| Compound | Case | Theory | Remark | Result |
|---|---|---|---|---|
| pristine (0001) face of beta-Si₃N₄ | band of the C-C stretch of CH3 bonded to C (mixed with the rock of CH3 bonded to C; N-C stretch of CH3 bonded to N; the higher in wavenumber of 2 such; one mode per cell) at the reacting site after the step Hf(NEtMe)4 → Hf(NEtMe)3* + NEtMe*, 1.5 nm² surface cell | PBEsol | such values missed their lab check in r2SCAN+rVV10; the product may have lower forms | harm. freq. 982 cm⁻¹ |
| host Al-O bond close to the interface of an amorphous Al₂O₃ film on amorphous SiO₂ | 0.6 Å into the amorphous Al2O3 from interface 1, total charge 0, reaction: Al-O + H2O → Al-OH + H-O | HSE06 | one path at one site in one model; the bonds that change differ from those named; an end point may not be fully relaxed; more than one step, with one saddle converged; not checked against measurements | activation barrier in the forward direction 1.19 eV |
| amorphous In-Ga-Zn oxide (In:Ga:Zn = 3:1:2) | O atom (bonded to 2 In and 2 Zn at 1.98 to 2.16 Å), defect-free, quenched sample 6 | HSE06 on r²SCAN geometries | such values missed their lab check; a learned potential made the glass | ¹⁷O QCC (C_Q) 2.84 MHz |
| amorphous InGaZnO4 of low density (5.53 g/cm³) | O atom (bonded to 1 Ga and 2 Zn; 3.49 Å from the defect) at an O vacancy (charge 0; the missing O was bonded to 1 Ga and 2 Zn; nearest metals Ga at 1.4 Å, Zn at 1.8 Å, Ga at 2.9 Å, Zn at 3.1 Å and Ga at 3.8 Å) | r2SCAN | not checked against measurements; a learned potential made the glass; with the core hole its sign may differ | initial-state ΔBE(O 1s) vs. the O mean in the defect-free film 0.07 eV; O 1s binding energy shift without final-state effects, relative to the same atom in the absence of the defect 0.08 eV |